* monoclinic Mo₁₂Zn₁₁PbO₄₈ (space group C2): r²SCANh net moment 0.00 μB/atom
* rhombohedral AlGaSb₂ (space group R3m): the study of doping limits (r²SCAN+rVV10, against HSE06's band edges) n-type doping limit below the conduction-band bottom -0.25 eV, p-type doping limit above the valence-band top -0.70 eV
* rhombohedral AlSbO₃ (space group R3m): HSE calculated band gap 4.19 eV
* tetragonal InNd₄Se₃ (space group I4/mmm): r²SCAN energy of formation -1.76 eV/atom
* monoclinic Bi₄La₂O₉ (space group C2): an optimally tuned hybrid with spin-orbit coupling calculated band gap 2.68 eV
* tetragonal ThBa₂S₄ (space group I4̄2d): HSE calculated least direct gap 2.83 eV, calculated band gap with spin-orbit coupling 2.82 eV
* triclinic CrTi₇C₁₆O₄₈(11̄0) (space group P1̄): r²SCAN (remark: may be polar) surface energy 0.80 J/m2
* orthorhombic IrTiGe (space group Pnma), no spin: r²SCAN volume 15.2 Å³/atom
* rhombohedral InSb₂Te₄ (space group R3̄m): r²SCAN+rVV10 net moment 0.00 μB/atom
* TiFeCoAl (space group F-43m), (110) surface: RPBE (remark: on (110), next to Al, Co, Fe and Ti) energy of N2's fragments side by side in RPBE -2.06 eV
* orthorhombic BeTa₄B₃ (space group Amm2): r²SCAN net moment 0.00 μB/atom
* rhombohedral ScYO₂(022̄1) (space group R3̄m): r²SCAN surface energy 1.09 J/m2
* monoclinic Ni₃HfGe₂ (space group C2/m): r²SCAN density 10.11 g/cm³, energy above competing phases 45 meV/atom, cohesive energy 5.17 eV/atom, states at Fermi level 0.47 per eV per atom
* orthorhombic ZnSrO₂ (space group Pnma): DD-RSH-CAM with spin-orbit coupling calculated excess of the least direct gap over the band gap by DD-RSH-CAM 0.00 eV
* FeSi-type OsSi: r²SCANh calculated band gap 1.10 eV; vs experiment: band gap = 0.34 eV (cubic FeSi type, 300 K)
* orthorhombic InAgS₂: an optimally tuned hybrid (PBE-based) tuned share of exact exchange at short range 26.5 %, spread of the Wannier function that it's tuned on 2.15 Å²